DFT results

compound; system; theory; remark; result
AlH2(N(CH3)3)(ads) → AlH(N(CH3)3)(ads) + H(ads) on Ru(0001); -; rev-vdW-DF2; this method puts whole depositions too far uphill; reaction energy (each species adsorbed separately) -0.03 eV
Mo(110) (clean surface); "reaction Hf(NMe2)4 → C8H23HfN4* + H* (by C-H scission; Hf(NMe2)4 = tetrakis(dimethylamido)hafnium), supercell area of 1.12 nm²"; optB88-vdW//r2SCAN+rVV10; not checked against measurements; reaction energy (from the separated reactants to the adsorbed products) -3.82 eV